| Compound | Symmetry | Case | Method | Result |
|---|---|---|---|---|
| intermetallic La₅Pt₂Al₃ | Cmcm | - | r2SCAN | plasma energy ħω_p (r2SCAN) 2.00 eV; line resistivity at 8 nm linewidth and 300 K (square cross-section, r2SCAN) 198.4 uOhm cm; phonon-limited resistivity at 77 K from the Ziman formula (r2SCAN) 44.13 uOhm cm; electron mean free time in the Drude model at 300 K 5.75 fs; r2SCAN relative temperature coefficient of the electron-phonon resistivity, d(ln ρ)/dT, at 300 K 0.346 % per K; r2SCAN electrical resistivity anisotropy ratio (max/min) 1.46 |
| tin arsenide Sn₄As₃ | R3̄m | - | the bands' velocities (r²SCAN, with PBEsol's spin-orbit correction) | plasma energy ħω_p (r2SCAN) 4.90 eV |
| ordered Hf₀.₇₅Zr₂.₂₅O | R32 | - | the bands' velocities (r²SCAN, with PBEsol's spin-orbit correction) | plasma energy ħω_p (r2SCAN) 1.59 eV |
| intermetallic LiAg₃ | I4/mmm | - | r2SCAN | plasma energy ħω_p (r2SCAN) 7.78 eV; line resistivity at 8 nm linewidth and 300 K (square cross-section, r2SCAN) 13.7 uOhm cm; phonon-limited resistivity at 77 K from the Ziman formula (r2SCAN) 0.65 uOhm cm; Drude relaxation time at 300 K (r2SCAN) 21.3 fs; r2SCAN relative temperature coefficient of the electron-phonon resistivity, d(ln ρ)/dT, at 300 K 0.363 % per K; r2SCAN electrical resistivity anisotropy ratio (max/min) 1.09 |
| titanium boride Ti₃B₄ | Immm | - | r2SCAN | plasma energy ħω_p (r2SCAN) 4.07 eV; line resistivity at 8 nm linewidth and 300 K (square cross-section, r2SCAN) 15.8 uOhm cm; phonon-limited resistivity at 77 K from the Ziman formula (r2SCAN) 0.44 uOhm cm; Drude relaxation time at 300 K (r2SCAN) 22.7 fs; r2SCAN relative temperature coefficient of the electron-phonon resistivity, d(ln ρ)/dT, at 300 K 0.505 % per K; maximum-to-minimum directional resistivity ratio 2.27 |
| Zr₆ON₂ | Pnnm | - | r2SCAN | plasma energy ħω_p (r2SCAN) 2.25 eV; line resistivity at 8 nm linewidth and 300 K (square cross-section, r2SCAN) 135.6 uOhm cm; phonon-limited resistivity at 77 K from the Ziman formula (r2SCAN) 15.98 uOhm cm; electron mean free time in the Drude model at 300 K 6.84 fs; r2SCAN relative temperature coefficient of the electron-phonon resistivity, d(ln ρ)/dT, at 300 K 0.399 % per K; r2SCAN electrical resistivity anisotropy ratio (max/min) 2.04 |
| calcium zirconium antimonide CaZrSb | P4/nmm | - | r2SCAN | plasma energy ħω_p (r2SCAN) 2.65 eV; line resistivity at 8 nm linewidth and 300 K (square cross-section, r2SCAN) 41.6 uOhm cm; phonon-limited resistivity at 77 K from the Ziman formula (r2SCAN) 4.34 uOhm cm; Drude relaxation time at 300 K (r2SCAN) 25.5 fs; temperature coefficient of resistivity (TCR) due to electron-phonon scattering at 300 K 0.360 % per K; r2SCAN electrical resistivity anisotropy ratio (max/min) 23.57 |
| neodymium zirconium hydride NdZrH₄ | P4/mmm | - | r2SCAN | plasma energy ħω_p (r2SCAN) 3.71 eV; line resistivity at 8 nm linewidth and 300 K (square cross-section, r2SCAN) 27.0 uOhm cm; phonon-limited resistivity at 77 K from the Ziman formula (r2SCAN) 2.59 uOhm cm; Drude relaxation time at 300 K (r2SCAN) 19.1 fs; temperature coefficient of resistivity (TCR) due to electron-phonon scattering at 300 K 0.398 % per K; r2SCAN electrical resistivity anisotropy ratio (max/min) 1.10 |
| tantalum gallium carbide Ta₆GaC₄ | Cmcm | - | r2SCAN | plasma energy ħω_p (r2SCAN) 3.20 eV; line resistivity at 8 nm linewidth and 300 K (square cross-section, r2SCAN) 73.6 uOhm cm; phonon-limited resistivity at 77 K from the Ziman formula (r2SCAN) 9.94 uOhm cm; Drude relaxation time at 300 K (r2SCAN) 7.3 fs; temperature coefficient of resistivity (TCR) due to electron-phonon scattering at 300 K 0.398 % per K; r2SCAN electrical resistivity anisotropy ratio (max/min) 1.53 |
| neodymium rhenium germanide NdRe₂Ge₂ | C2/m | - | r2SCAN | plasma energy ħω_p (r2SCAN) 2.37 eV; line resistivity at 8 nm linewidth and 300 K (square cross-section, r2SCAN) 76.2 uOhm cm; phonon-limited resistivity at 77 K from the Ziman formula (r2SCAN) 12.27 uOhm cm; Drude relaxation time at 300 K (r2SCAN) 12.2 fs; temperature coefficient of resistivity (TCR) due to electron-phonon scattering at 300 K 0.357 % per K; r2SCAN electrical resistivity anisotropy ratio (max/min) 5.69 |
| intermetallic RuAuBe₂ | Fm3̄m | - | the bands' velocities (r²SCAN, with PBEsol's spin-orbit correction) | plasma energy ħω_p (r2SCAN) 6.43 eV |
| Ti₄SiN₂ | Cmcm | - | r2SCAN | plasma energy ħω_p (r2SCAN) 3.04 eV; line resistivity at 8 nm linewidth and 300 K (square cross-section, r2SCAN) 37.1 uOhm cm; phonon-limited resistivity at 77 K from the Ziman formula (r2SCAN) 3.74 uOhm cm; Drude relaxation time at 300 K (r2SCAN) 11.2 fs; r2SCAN relative temperature coefficient of the electron-phonon resistivity, d(ln ρ)/dT, at 300 K 0.433 % per K; r2SCAN electrical resistivity anisotropy ratio (max/min) 3.40 |
| Ti2Nb2C3 | C2/m | - | r2SCAN | plasma energy ħω_p (r2SCAN) 3.25 eV; line resistivity at 8 nm linewidth and 300 K (square cross-section, r2SCAN) 33.7 uOhm cm; phonon-limited resistivity at 77 K from the Ziman formula (r2SCAN) 2.26 uOhm cm; electron mean free time in the Drude model at 300 K 16.7 fs; r2SCAN relative temperature coefficient of the electron-phonon resistivity, d(ln ρ)/dT, at 300 K 0.460 % per K; r2SCAN electrical resistivity anisotropy ratio (max/min) 1.94 |
| zirconium aluminum antimonide Zr₁₀Al₃Sb₃ | P6̄2m | - | the bands' velocities (r²SCAN, with PBEsol's spin-orbit correction) | plasma energy ħω_p (r2SCAN) 2.44 eV |
| intermetallic CaTa₂Ru₃ | P3̄m1 | spin-orbit: if heavy | the bands' velocities (r²SCAN, with PBEsol's spin-orbit correction) | plasma energy ħω_p (r2SCAN) 3.74 eV |
| palladium aluminum selenide Pd₆AlSe₂ | I4mm | - | r2SCAN | plasma energy ħω_p (r2SCAN) 2.91 eV; line resistivity at 8 nm linewidth and 300 K (square cross-section, r2SCAN) 76.8 uOhm cm; phonon-limited resistivity at 77 K from the Ziman formula (r2SCAN) 16.87 uOhm cm; Drude relaxation time at 300 K (r2SCAN) 7.2 fs; r2SCAN relative temperature coefficient of the electron-phonon resistivity, d(ln ρ)/dT, at 300 K 0.344 % per K; r2SCAN electrical resistivity anisotropy ratio (max/min) 2.35 |
| Sr5In3 | I4/mcm | - | r2SCAN | plasma energy ħω_p (r2SCAN) 2.08 eV; line resistivity at 8 nm linewidth and 300 K (square cross-section, r2SCAN) 123.5 uOhm cm; phonon-limited resistivity at 77 K from the Ziman formula (r2SCAN) 19.99 uOhm cm; Drude relaxation time at 300 K (r2SCAN) 12.9 fs; r2SCAN relative temperature coefficient of the electron-phonon resistivity, d(ln ρ)/dT, at 300 K 0.339 % per K; r2SCAN electrical resistivity anisotropy ratio (max/min) 1.04 |
| intermetallic ThTl₃ | Pm3̄m | - | the bands' velocities (r²SCAN, with PBEsol's spin-orbit correction) | plasma energy ħω_p (r2SCAN) 5.73 eV |
| intermetallic Ba₃Sn₅ | Cmcm | - | the bands' velocities (r²SCAN, with PBEsol's spin-orbit correction) | plasma energy ħω_p (r2SCAN) 2.01 eV |
| intermetallic Ca₂Pt₃Al₉ | Cmcm | - | r2SCAN | plasma energy ħω_p (r2SCAN) 3.13 eV; line resistivity at 8 nm linewidth and 300 K (square cross-section, r2SCAN) 43.0 uOhm cm; Ziman resistivity ρe-ph at T = 77 K 2.24 uOhm cm; Drude relaxation time at 300 K (r2SCAN) 25.4 fs; r2SCAN relative temperature coefficient of the electron-phonon resistivity, d(ln ρ)/dT, at 300 K 0.395 % per K; r2SCAN electrical resistivity anisotropy ratio (max/min) 3.25 |
| intermetallic La₂Dy₃Pt₄ | P2₁/c | - | r2SCAN | plasma energy ħω_p (r2SCAN) 2.14 eV; line resistivity at 8 nm linewidth and 300 K (square cross-section, r2SCAN) 151.2 uOhm cm; phonon-limited resistivity at 77 K from the Ziman formula (r2SCAN) 35.81 uOhm cm; Drude relaxation time at 300 K (r2SCAN) 6.6 fs; r2SCAN relative temperature coefficient of the electron-phonon resistivity, d(ln ρ)/dT, at 300 K 0.341 % per K; maximum-to-minimum directional resistivity ratio 1.76 |
| LaMgNi2Ge2 | P-3m1 | - | r2SCAN | plasma energy ħω_p (r2SCAN) 4.45 eV; line resistivity at 8 nm linewidth and 300 K (square cross-section, r2SCAN) 50.8 uOhm cm; phonon-limited resistivity at 77 K from the Ziman formula (r2SCAN) 9.75 uOhm cm; Drude relaxation time at 300 K (r2SCAN) 5.3 fs; r2SCAN relative temperature coefficient of the electron-phonon resistivity, d(ln ρ)/dT, at 300 K 0.346 % per K; maximum-to-minimum directional resistivity ratio 2.10 |
| intermetallic V₅Ru₂Os | I4/mmm | - | the bands' velocities (r²SCAN, with PBEsol's spin-orbit correction) | plasma energy ħω_p (r2SCAN) 3.55 eV |
| intermetallic SrPd₂Au₄ | I4/mmm | - | the bands' velocities (r²SCAN, with PBEsol's spin-orbit correction) | plasma energy ħω_p (r2SCAN) 3.69 eV |